Calculated properties

Sr4As2N (space group I4/mmm), on the lattice of Sr4Au2N; DFT (r2SCAN); ⟨dNN⟩ 2.748 Å; mean bond length between the As site and its 9 nearest neighbours 3.446 Å
Os2N (space group P63/mmc); PET-OMat-S (machine-learned potential) (remark: without LO-TO splitting); highest phonon wavenumber at q = 0 (without LO–TO splitting) 377 1/cm
BaMn2P2 (space group P-3m1, trigonal); DFT (r2SCAN) (remark: doubtful: it relaxed to a cell whose proportions differ from the given one's by over 8%); net magnetic moment μ 1.95 Bohr magnetons per atom
Rb3CuI2 (space group Immm); HSE03; calculated VBM–CBM gap 2.50 eV
ZrAgPdAl (space group F-43m, cubic); DFT (r2SCAN); crystallographic density Dx 8.023 g cm⁻³; ⟨dNN⟩ 2.817 Å; a-axis lattice constant 6.505 Å; mean bond length between the Ag site and its 12 nearest neighbours 2.962 Å
CaZrF6 (space group C2/m, monoclinic); DFT (r2SCAN); static dielectric constant ε0 5.4
BaSiP2O8 (space group C2/m, monoclinic), [010] axis strained uniaxially by -1%; DFT-PBEsol (remark: without LO-TO splitting); highest phonon wavenumber at q = 0 (without LO–TO splitting) 1191 1/cm
Sr2Ni3 (space group P-3m1, trigonal); DFT (r2SCAN) (remark: without LO-TO splitting); highest phonon wavenumber at q = 0 (without LO–TO splitting) 264 1/cm
LaCu2Ni3 (space group P6/mmm, hexagonal); DFT-PBEsol; crystallographic density Dx 8.640 g cm⁻³; ⟨dNN⟩ 2.509 Å; a-axis lattice constant 5.008 Å; unit-cell parameter c 3.911 Å; mean bond length between the Ni site and its 8 nearest neighbours 2.468 Å
Ca2Mg3Ag (space group R-3m, rhombohedral); DFT (r2SCAN); electrical resistivity at 300 K 8.7 uOhm cm
NaGaSe2S (space group Cm, monoclinic); DFT-PBEsol (remark: doubtful: it relaxed to a cell whose proportions differ from the given one's by over 8%); calculated VBM–CBM gap 0.00 eV
NaAl2S3I (space group Cm, monoclinic), lattice fixed to that of AgAl2S3I; r²SCAN+D3(BJ)-ATM+SOC; calculated minimum direct energy gap 2.725 eV
B2 TiRu (space group Pm-3m), +4.5% shear strain between [001] and [110]; hybrid DFT (HSE06) (remark: without LO-TO splitting); highest phonon wavenumber at q = 0 (without LO–TO splitting) 245 1/cm
CsRbH2Te2 (space group Pm, monoclinic); hybrid DFT (HSE06); calculated VBM–CBM gap 3.32 eV
wurtzite AlP, under 3 GPa pressure; GFN1-xTB (tight binding); cell volume per atom 20.7 A^3/atom
MgCd2Zn3Se6 (space group Cm, monoclinic); DFT-PBEsol; transverse elastic wave velocity in the polycrystal 1.988 km/s; Debye temperature (elastic) 227.8 K